crystal & case & theory & remark & result \\
\hline
β-Si$_3$N$_4$(0001) surface with 6.0 NH$_2$/nm² and 6.0 NH/nm² & reaction N-H* + HfI4 → N-HfI3* + HI (first ligand exchange), 1.50 nm² cell & r2SCAN+rVV10 & - & ΔE$_{ZPE}$ of the intrinsic activation barrier (adsorbed state → TS) -0.02 eV; zero-point vibrational contribution to ΔE$_{ads}$ in the pre-reaction state 0.02 eV \\
bare Pt(111) & reaction N2H4 → NH2* + NH2* (dissociative adsorption), 1.07 nm² cell & r2SCAN+rVV10 & a structure isn't fully relaxed; its electronic state is in doubt & ΔE$_{ZPE}$ of the intrinsic activation barrier (adsorbed state → TS) -0.15 eV; zero-point energy correction to the transition-state energy relative to the separated reactants -0.05 eV; change in zero-point energy from the separated reactants to the product -0.07 eV \\
clean GaN(10-10) & reaction AsH3(g) → AsH2* + H* (dissociative adsorption; AsH2 goes to the Ga atom and H to the N atom) at two top atoms that face each other across a trough (bare Ga and bare N), 1.32 nm² cell & r2SCAN+rVV10 & - & ΔE$_{ZPE}$ of the intrinsic activation barrier (adsorbed state → TS) -0.07 eV; zero-point energy correction to the transition-state energy relative to the separated reactants 0.00 eV; zero-point vibrational contribution to ΔE$_{ads}$ in the pre-reaction state 0.07 eV; change in zero-point energy from the separated reactants to the product 0.13 eV \\
clean GaAs(110) & etch step CHF3(g) → CHF2 (on 1 As) + F (on 1 Ga) (CHF3 breaking its C-F bond), 1.35 nm² cell & r2SCAN+rVV10 & - & vibrational zero-point correction to ΔE‡ with respect to the pre-reaction adsorption complex -0.05 eV; ZPE correction to the transition-state energy relative to the separated reactants -0.04 eV; vibrational zero-point correction to ΔE$_{ads}$ of the unreacted molecule 0.01 eV; ΔZPE_rxn (separated reactants → product) -0.03 eV \\
Ge(111) with one H bonded to every outermost Ge atom & etch step (*Ge)GeI3 → *GeI + GeI2(g) (GeI2 leaving; once the site has reacted with 2 HI), 1.25 nm² cell & r2SCAN+rVV10 & the saddle may be that of another motion & change in zero-point energy from initial state to transition state -0.02 eV \\
(2×1) Si(100) with one chlorine atom chemisorbed on each atom of the surface dimers & etch step Cl2(g) → Cl (on the site's neighbour Si and the site's own Sn) + Cl (on the site's own Sn), with the surface's Si-Sn (the named bond) parted (the first reaction of Cl2 near the Sn-Si back bond of (*Si)2SnCl2; once the site has reacted with 1 Cl2; Sn in place of the reacting Si atom), 1.18 nm² cell & r2SCAN+rVV10 & includes the strain of a crowded layer & vibrational zero-point correction to ΔE‡ with respect to the pre-reaction adsorption complex -0.01 eV; ZPE correction to the transition-state energy relative to the separated reactants 0.01 eV; vibrational zero-point correction to ΔE$_{ads}$ of the unreacted molecule 0.01 eV; ΔZPE_rxn (separated reactants → product) 0.04 eV \\
amorphous AlOF & ligand transfer F* + HCOOH → HCOO* + HF, which hands HCOO to a top Al atom (originally bonded to 4 F and 2 O), 1.39 nm² cell & r2SCAN+rVV10 & one site of one small amorphous model; other bonds change too; the starting site has a lower form & change in zero-point energy from the adsorbed state to the transition state -0.10 eV; change in zero-point energy on adsorption, before reaction 0.06 eV \\
bare Cu(110) facet & reaction ZnEt2 → ZnEt* + Et* (dissociative adsorption), 1.08 nm² cell & r2SCAN+rVV10 & - & ΔE$_{ZPE}$ of the intrinsic activation barrier (adsorbed state → TS) -0.03 eV; zero-point energy correction to the transition-state energy relative to the separated reactants -0.05 eV; zero-point vibrational contribution to ΔE$_{ads}$ in the pre-reaction state -0.03 eV; change in zero-point energy from the separated reactants to the product -0.03 eV \\
α-cristobalite SiO2(101) with 4.9 single silanols per nm² & reaction O-WCl4* + NH3 → O-WCl3(NH2)* + HCl (co-reactant's ligand exchange; following O-H* + WCl5 → O-WCl4* + HCl; the grafted W is bonded to one O and one OH of the surface), 1.63 nm² cell & r2SCAN+rVV10 & the saddle may be that of another motion & ΔE$_{ZPE}$ of the intrinsic activation barrier (adsorbed state → TS) -0.18 eV; zero-point energy correction to the transition-state energy relative to the separated reactants -0.05 eV \\
amorphous-phase Al$_2$O$_3$, θ(F) = 7.2 nm⁻² & ligand transfer F* + B(CH3)3 → CH3* + BF(CH3)2, which hands CH3 to a top Al atom (originally bonded to 2 O and 2 F), 1.11 nm² cell & r2SCAN+rVV10 & one patch of a glass that a learned potential made; the surface is metastable, as it has a lower form & change in zero-point energy from the adsorbed state to the transition state 0.01 eV; zero-point energy correction to the transition-state energy, relative to the separated reactants 0.05 eV; change in zero-point energy on adsorption, before reaction 0.04 eV; zero-point vibrational energy correction to the overall reaction energy, separated reactants to separated products 0.00 eV \\
clean InP(001)-2×4 reconstruction with mixed dimers & reaction GeH4(g) → GeH3* + H* (dissociative adsorption; GeH3 goes to the In atom and H to the P atom) at the two atoms of one dimer (bare In and bare P), 2.77 nm² cell & r2SCAN+rVV10 & - & ΔZPE‡ relative to the adsorbed pre-reaction complex -0.10 eV; zero-point energy correction to the transition-state energy relative to the separated reactants -0.09 eV; ΔZPE_ads (pre-reaction state) 0.01 eV; ZPE contribution to the product energy relative to the separated reactants 0.02 eV \\
bare Ta(110) facet & reaction BCl3 → BCl2* + Cl* (dissociative adsorption), 1.23 nm² cell & r2SCAN+rVV10 & - & ΔE$_{ZPE}$ of the intrinsic activation barrier (adsorbed state → TS) -0.02 eV; zero-point energy correction to the transition-state energy relative to the separated reactants -0.03 eV; zero-point vibrational contribution to ΔE$_{ads}$ in the pre-reaction state -0.01 eV; change in zero-point energy from the separated reactants to the product -0.03 eV \\